Formula  Method  q_Hirshfeld(Ir) in the first reactant [e]  C–I bond length (reacting bond, second reactant) [Å]  Mayer bond index for the C-I bond that reacts in the second reactant  Hirshfeld stockholder charge on the C atom where the second reactant reacts [e]
the gas-phase oxidative addition IrH(PF3)3 + CH3CH2I → IrH(C2H5)I(PF3)3  ωB97X-D3(BJ)  -0.23  2.13  1.03  -0.08